{"formula": "melt-quenched amorphous InGaZnO4 (quench rate 3 K/ps)", "case": "O atom (bonded to 2 Ga and 2 Zn; to 1 In, 1 Ga and 1 Zn without the defect; 2.33 Å from the defect) at interstitial H (charge -1; as a hydroxyl; nearest metals Ga at 2.4 Å, In at 2.6 Å, Ga at 2.7 Å, Ga at 2.9 Å and Zn at 3.1 Å)", "xc": "r²SCAN", "remark": "not checked against measurements; a learned potential made the glass; metals trap two of the electrons, and in HSE06 such forms are almost never as stable as charge +1; without the cell's charged background, about 0.2 eV higher per unit of positive charge; with the core hole its sign may differ", "ΔEB(O 1s, initial state) with respect to the pristine-film O average [eV]": -0.13, "initial-state contribution to the O 1s binding energy shift, referenced to the same atom with no defect present [eV]": -0.23}
{"formula": "SiO2(101) surface (α-cristobalite) bearing 4.9 OH/nm² as single silanols", "case": "reaction O-MoOCl3* + H2O → O-MoOCl2(OH)* + HCl (co-reactant's ligand exchange; following O-H* + MoOCl4 → O-MoOCl3* + HCl; the grafted Mo is bonded to one O of the surface), in-plane supercell area 1.63 nm²", "xc": "RPBE//r2SCAN+rVV10", "remark": "not checked against measurements", "adsorption energy of the reactant before it reacts (negative values mean binding) [eV]": -0.49, "overall reaction energy, from separated reactants to separated products [eV]": 0.04, "reaction energy from separated reactants to separated products, best site found [eV]": -0.01, "E_rxn with the gaseous product still adsorbed, relative to the separated reactants [eV]": 0.03, "desorption energy of the gaseous product [eV]": 0.01}